DFT results

Q: What does PET-OMat-S (machine-learned potential) give for B2Al4N5P [P3m1]?
A: The average volume per atom is 10.6 Å^3/atom.

Q: What does HISS give for tetragonal Pd3TaTi4 [P4/mmm, #123]?
A: The average volume per atom is 15.9 Å^3/atom.